Task: estimate the PET-OMat-S (machine-learned potential) result for PtCuGa2 [No. 119].
Answer: lowest optical phonon at the zone centre (negative if imaginary) 55.52 cm⁻¹

Q: What does DFT-PBEsol give for La3NAs2 [No. 71]?
A: The lowest optical phonon at the zone centre (negative if imaginary) is -171.4 cm⁻¹.

Q: What does PET-OMat-S (machine-learned potential) give for ordered In0.8Ga0.2As0.2Sb0.8 [No. 44] (+2.4% biaxial strain parallel to (001), zero out-of-plane strain)?
A: The lowest optical phonon at the zone centre (negative if imaginary) is 34.43 cm⁻¹.

Task: estimate the DFT-PBEsol result for Ba3V2O8 [R-3m] (+1.5% uniaxial strain along [1-100]).
Answer: lowest optical phonon at the zone centre (negative if imaginary) 26.03 cm⁻¹, mean electronic relative permittivity 4.018 and long-wavelength refractive index (mean over directions) 2.004

Task: estimate the DFT-PBEsol result for GaAl2BAs4 [No. 156].
Answer: lowest optical phonon at the zone centre (negative if imaginary) 52.42 cm⁻¹

Task: estimate the DFT-r2SCAN result for ordered Mg0.5Zn0.5S0.75Te0.25 [No. 38] (under 1 GPa pressure).
Answer: lowest optical phonon at the zone centre (negative if imaginary) 51.70 cm⁻¹

Task: estimate the DFT-PBEsol result for KHBr2 [No. 166] (in the KHCl2 lattice).
Answer: lowest optical phonon at the zone centre (negative if imaginary) 75.91 cm⁻¹, mean electronic relative permittivity 2.636, long-wavelength refractive index (mean over directions) 1.623 and birefringence (extraordinary less ordinary index) 0.281

Task: estimate the DFT-r2SCAN result for KRhTe2 [No. 164].
Answer: lowest optical phonon at the zone centre (negative if imaginary) 92.43 cm⁻¹